Calculated properties

Al(N(CH<sub>3</sub>)<sub>2</sub>)2Br(ad) → Al(N(CH<sub>3</sub>)<sub>2</sub>)2(ad) + Br(ad) on Al<sub>3</sub>Ti(110) (Al-terminated) | harmonic transition-state theory on RPBE//rev-vdW-DF2 | log10 k<sub>fwd</sub> (s⁻¹) at 200 °C: 9.9 | log10 k<sub>fwd</sub> (s⁻¹) at 300 °C: 10.4 | log10 k<sub>fwd</sub> (s⁻¹) at 400 °C: 10.8 | 300 °C reverse rate constant per site at unit coverages, log10(k/s⁻¹): 9.8 | base-10 logarithm of the reactive sticking coefficient at 300 °C: 0.0